First-principles data

| Crystal | Space group | Theory | Depth of the other spin channel's band edge below the valence band maximum [eV] | Energy separation between the spin-up and spin-down conduction band minima [eV] |
|---|---|---|---|---|
| Nd₂MgRuO₆ | #14 | DFT-r2SCAN | 0.47 | 1.87 |
| KMnScF₆ | #163 | r2SCAN+U | 3.03 | 0.34 |
| Mg₂FeF₆ | #136 | r2SCAN+U | 1.84 | 0.07 |
| Na₃Ca₂UO₆ | #12 | r2SCAN+U | 1.40 | 0.09 |
| LiCaNp₂O₈ | #8 | r2SCAN+U | 0.10 | 0.02 |
| RbCuIrBr₆ | #5 | r2SCAN+rVV10 | 0.13 | 1.87 |
| C₁₂H₁₀Co₂O₁₁S₂ | #15 | r2SCAN+rVV10 | 0.60 | 0.24 |
| KNaWBr₆ | #163 | r2SCAN+U+rVV10 | 0.62 | 1.12 |